Computed values

## unsupported (100) nanosheet comprising 6 cationic layers of m-HfO₂ (P21/c), 2 NH₃(ads) per side per cell, cell area 27 Å²
r2SCAN+rVV10 results
remark: not checked against measurements
longitudinal surface stress along the 5.18 Å edge of the surface cell (negative if compressive): -0.48 N/m
tension-positive surface stress at right angles to the cell's 5.18 Å side: 0.30 N/m
absolute in-plane shear surface stress parallel to the 5.18 Å cell edge: 0.01 N/m